Calculated properties

Ba2ZnSi2O7 (C2/c), H substituting for O (site 4 of 4), 1 in 14 by DD-PBE0 => calculated largest eigenvalue gap in the neighborhood of the Fermi level 4.109 eV, calculated occupied-unoccupied gap 2.916 eV, net spin magnetisation per cell 1 μ_B, largest on-site spin moment 0.109 μ_B
NiAu2 (C2/m), (001) surface, 20.1 Å film by DFT (PBEsol) => net magnetic moment μ 0.11 μB per atom
orthorhombic trivanadium heptoxide (Pmmn), N_O defect (site 1 of 3), 1-in-28 replacement by rVV10 => substitutional energy 3.68 eV
trigonal Ba3ScHf2O9 (P-3m1), Zr_Hf defect, 1-in-4 replacement by r2SCAN meta-GGA => substitutional energy 0.28 eV
rhombohedral CuAl3 (R-3m), (11-20) slab, d_slab = 5.6 Å by MS-B86bl (remark: doubtful: it includes the strain energy of another functional's geometry) => γ_surf 1.08 J m-2
tetragonal V5W2Cr (I4/mmm), (100) slab, d_slab = 6.3 Å by HISS => calculated E_gap 0.00 eV
hR24-tungsten triboride, P_B defect, 1-in-24 replacement by optB88-vdW (remark: doubtful: it includes the strain energy of another functional's geometry) => substitutional energy 2.67 eV
cubic YGa3 (Pm-3m), neutral Y_i defect, calculated in a cell of 32 atoms by DFT-LDA => density of states within about 0.4 eV of the Fermi energy 0.419 states/eV per atom